DFT results

## TiRh₄Zn₂Al (P4/mmm), Hf_{Ti}, 1 out of 4
DFT (PBEsol) results
density of states within about 0.4 eV of the Fermi level: 0.254 states/eV per atom

## K2NiF4-type Ba₂ZrO₄, Bi_{Ba}, 1 out of 10
SCAN+rVV10 results
remark: doubtful: it includes the strain energy of another functional's geometry
substitution energy: 5.98 eV

## Pb₃P₂Se₆ (P3̄)
PET-OMAD-S (machine-learned potential) results
formation energy: -0.28 eV/atom

## SrLaAgSTe₂ (Cmcm)
HSEsol results
calculated widest gap near the Fermi level: 1.434 eV
calculated gap between filled and empty levels: 1.434 eV

## SnSi₆Ge₅ (P1)
GFN1-xTB (tight binding) results
volume: 21.2 Å³/atom

## Sc₃Au₂Ga₄ (C2/m), Zn_{Ga} (next to 1 Au and 2 Ga), 1 out of 16
DFT (r2SCAN) results
density of states within about 0.4 eV of the Fermi level: 0.446 states/eV per atom

## zirconium titanate (Pmc2₁)
revPBE0 results
remark: doubtful: it includes the strain energy of another functional's geometry
energy of mixing from TiO2 and ZrO2 in the Pnma structure: 37.80 meV/atom

## VW₂GeSi₅ (1 0 0) surface (Fmm2), film 4.5 angstroms in thickness
DFT (PBEsol) results
density of states within about 0.2 eV of the Fermi level: 0.655 states/eV per atom

## VMnCo₆ (Amm2)
PBEsol+DMFT results
largest lasting moment of a d shell in the paramagnet: 0.878 μB
largest instantaneous moment of a d shell: 2.269 μB
mass enhancement of the quasiparticles: 1.654

## FePtCu₂ (I4̄m2)
HSE03 results
density of states within about 0.2 eV of the Fermi level: 0.230 states/eV per atom
spin polarisation near the Fermi level: -10.76 %
largest spin moment on one atom: 3.485 μB

## VIr3 (Pm-3m)
hybrid DFT (HSE06) results
calculated band gap: 0.00 eV

## Au₂Cu₁₃ (P1̄), Ag_{Au}, 1 out of 4
hybrid DFT (HSE06) results
substitution energy: 0.46 eV

## Zr₂VMnGe₂ (0 0 1) surface (P4̄m2), film 21.2 angstroms in thickness
DFT (PBEsol) results
remark: doubtful
work function: 3.21 eV

## HfTa₂TiO₈ (Cm), neutral V_{Ta} (site 1 of 2), 36 atoms per supercell, pure elements as reference
optB88-vdW results
remark: doubtful: it includes the strain energy of another functional's geometry
formation energy: 1.22 eV

## half-Heusler MgPtSn, neutral Mgᵢ, 24 atoms per supercell, pure elements as reference
PET-OMat-S (machine-learned potential) results
formation energy: -0.20 eV

## WAlN₂ (P3m1), neutral W_{Al} (site 1 of 2), calculated in a cell of 32 atoms
optB86b-vdW results
density of states within about 0.4 eV of the Fermi level: 0.246 states/eV per atom

## pašavaite (Pd₃Pb₂Te₂), Pt_{Pd} (9-fold site), 1 out of 12
optPBE-vdW results
density of states within about 0.4 eV of the Fermi level: 0.326 states/eV per atom

## In₅P₃Sb₂ (C2), neutral Sb_{P} (site 1 of 2), calculated in a cell of 30 atoms
hybrid DFT (HSE06) results
calculated widest gap near the Fermi level: 0.802 eV
calculated gap between filled and empty levels: 0.802 eV

## AgCu₆Ge (Amm2)
SevenNet-l3i5 (machine-learned potential) results
volume: 13.1 Å³/atom

## Sc₂GaSn₃ (0 0 1) surface (I4₁/amd), film 7.5 angstroms in thickness
hybrid DFT (HSE06) results
calculated band gap: 0.00 eV

## Rh₄P₄Se₃S (R3)
HSE03 results
onset of strong absorption (10 per μm): 2.243 eV
reflectance at 589 nm: 46.00 %
refractive index at 589 nm: 5.210
extinction coefficient at 589 nm: 0.161
refractive index at 193 nm: 1.776
extinction coefficient at 193 nm: 2.556

## IrRhCoNi (112̄0) surface (R3m), film 3.9 angstroms in thickness
DFT (r2SCAN) results
remark: doubtful
work function: 4.55 eV

## LiPtPd₂ (Cmmm)
PET-OMAD-S (machine-learned potential) results
bulk modulus: 165 GPa

## Sr₃LaNi₈ (R3m)
DFT (PBEsol) results
formation energy: -0.07 eV/atom